rutile SnO2 [P42/mnm], Li on Sn's site
functional: DD-RSH-CAM
remark: the host's gap may be too wide
trap level E_t − E_v (-1/-2): 2.79 eV
trap depth E_c − E_t (-1/-2): 1.35 eV
trap level E_t − E_v (-2/-3): 3.22 eV
trap depth E_c − E_t (-2/-3): 0.93 eV

tetragonal BaTiO₃(001) film (space group P4mm) between two short-circuited SrO-terminated SrRuO₃(001) electrodes, ferroelectric thickness 17 cation layers, TiO₂ terminal planes, -2% strain along both in-plane axes, cubic perovskite SrRuO₃ contacts strained to match the film, abrupt interfaces, one domain, first layer next to the electrode that P points away from
functional: r2SCAN+rVV10
remark: not checked against measurements
DOS at the Fermi level in cation layer 1: 0.010 per eV per cation
DOS at the Fermi level in cation layer 2: 0.00092 per eV per cation
DOS at the Fermi level in cation layer 3: 8.2e-05 per eV per cation
DOS at the Fermi level in cation layer 4: 5.7e-06 per eV per cation
DOS at the Fermi level in cation layer 5: 1.9e-06 per eV per cation
DOS at the Fermi level in cation layer 6: 8e-08 per eV per cation

bare Ru(0001), RuO4 adsorbed on a full inhibitor layer of butylphosphonic acid (bound by BuPO3H2 → PC4H10O3* + ½ H2; 5.7 per nm²), less one molecule per cell,, 1.57 nm² cell
functional: transition-state theory on optB88-vdW//r2SCAN+rVV10
remark: not checked against measurements; it binds more strongly between the inhibitors; the adsorbed precursor is ionized, so this holds only at about one per cell; the reference layer relaxed to a lower form; with estimated vibrations
activation energy for molecular desorption from the Arrhenius equation at 250 °C: 1.39 eV
log10 k_des (k_des in s⁻¹) for desorption of the intact molecule at 150 °C: -1.2
log10 k_des (k_des in s⁻¹) for desorption of the intact molecule at 250 °C: 2.0
log10 k_des (k_des in s⁻¹) for desorption of the intact molecule at 350 °C: 4.1

InGaZnO₄ (amorphous, quench rate = 270 K/ps), O atom (bonded to 3 In and 1 Zn; 3.91 Å from the defect) at an O vacancy holding two H (charge 0; as two H on metals; the missing O was bonded to 2 Ga and 1 Zn; nearest metals Zn at 1.8 Å, Ga at 2.0 Å, Ga at 2.2 Å, In at 3.6 Å and Zn at 3.7 Å)
functional: r2SCAN meta-GGA
remark: not checked against measurements; a learned potential made the glass; includes a lasting rearrangement of the glass; with the core hole its sign may differ
initial-state oxygen 1s core-electron binding energy minus its mean value in the film without defects: -0.32 eV
initial-state O 1s core-level binding energy shift relative to the same atom in the defect-free structure: -0.07 eV

freestanding (100)-oriented HfO₂ thin film 6 cation layers thick, cut from the ferroelectric orthorhombic Pca2_1 phase, polar axis c, 1×2 cell, bare, doped with 2 N for O and 1 O vacancy per 51 Å² cell, dopants in the middle layers
functional: PBEsol on r2SCAN+rVV10 geometries
remark: not checked against measurements; the doped film is only metastable
N solution energy E_sol (NH₃ as source, H₂O as by-product): 3.055 eV per N
magnitude of the dopant-induced change in the vacuum potential step across the slab: 0.14 eV

vacancy on the Al sublattice at the Al-terminated (001) facet of D0_22-ordered Al₃Ti, unreconstructed surface, lowest-energy termination
functional: r2SCAN + transition-state theory with r2SCAN vibrations
remark: this method missed its lab check on pure metals' adatoms
log₁₀(D_d / cm² s⁻¹) at 300 °C: -4.6
log10 of the surface-layer thickness–diffusivity product for mass transport (δD, cm^3 s^-1), 100 °C, at exact stoichiometry: -22.0
log10 of the surface-layer thickness–diffusivity product for mass transport (δD, cm^3 s^-1), 300 °C, at exact stoichiometry: -17.5
log10 of the surface-layer thickness–diffusivity product for mass transport (δD, cm^3 s^-1), 400 °C, at exact stoichiometry: -16.2

amorphous SiO₂ film surface with an areal OH density of 4.1/nm², reaction O-[C4H12NSi]* + Mo(NtBu)2(NMe2)2 → O-Mo(NtBu)2(NMe2)* + [C4H12NSi]NMe2 (Mo(NtBu)2(NMe2)2 = bis(tert-butylimido)bis(dimethylamido)molybdenum) at a full inhibitor layer of bis(dimethylamino)dimethylsilane (bound by SiMe2(NMe2)2 + H* → SiC4H12N* + C2H7N; 2.1 per nm²), less one molecule per cell,, 1.45 nm² surface unit cell
functional: r2SCAN+rVV10
remark: not checked against measurements; one patch of a glass that a learned potential made; the reference layer relaxed to a lower form; the slab has a lower form
saddle-point energy relative to the isolated reactants: 0.70 eV
activation barrier relative to the adsorbed state: 1.59 eV
energy change of reaction from isolated reactants to adsorbed products: -0.42 eV
ΔE_rxn (separated reactants → separated products): 0.49 eV

pristine (100) surface of TiN, reaction HBpin → B(pin)* + H* (HBpin = pinacolborane), 1.16 nm² surface unit cell
functional: r2SCAN+rVV10
remark: this method missed its lab check on barriers
activation barrier relative to the adsorbed state: 1.41 eV
saddle-point energy relative to the isolated reactants: -0.37 eV

Br⁺ fragment ion production via e⁻ + SiClBr₂ → SiClBr + Br⁺ + 2e⁻ in the gas phase
functional: B2GP-PLYP-D3(BJ)//ωB97X-D3(BJ)
remark: not checked against measurements
minimum energy thermochemically required for the reaction at 0 K: 13.86 eV

reaction Mo((CH3)3CN)2Cl2(g) + 9 H2O2(g) → Mo(s) + 2 CH3CN(g) + 4 CO(g) + 2 HCl(g) + 14 H2O(g)
functional: CCSD(T) with measured sublimation enthalpies
reaction enthalpy at 298 K: -23.95 eV

reaction Mo(N(CH3)2)* → Mo(CH3NCH2)* + H* on Mo/N-terminated β-Mo2N(001)
functional: harmonic transition-state theory on rev-vdW-DF2
remark: this method missed its lab check on barriers; the barrier may be too low, as DFT didn't follow the whole path
log10 of the rate constant of the forward reaction in s⁻¹ at 200 °C: 6.2
log10 of the rate constant of the forward reaction in s⁻¹ at 300 °C: 7.6
log10 of the rate constant of the forward reaction in s⁻¹ at 400 °C: 8.6
log10(k_rev/s⁻¹) at 300 °C, per site at unit coverages: 5.2

an isolated pair of neutral Li and Sr atoms, lowest electronic state found, head-on collision, by centre-of-mass energy
functional: scalar-relativistic LDA
remark: not checked against measurements
distance of closest approach r_0 at E = 1 eV: 2.275 Å
distance of closest approach r_0 at E = 3 eV: 1.797 Å
distance of closest approach r_0 at E = 10 eV: 1.353 Å
distance of closest approach r_0 at E = 30 eV: 1.042 Å
distance of closest approach r_0 at E = 100 eV: 0.725 Å
distance of closest approach r_0 at E = 300 eV: 0.4978 Å